First-principles data

We ran N12 on an Au-on-Ta substitution in fergusonite TaLuO4 (space group C2/c, No. 15) (1 in 4) (remark: doubtful: it includes the strain energy of another functional's geometry) and found that its substitutional energy is 12.15 eV.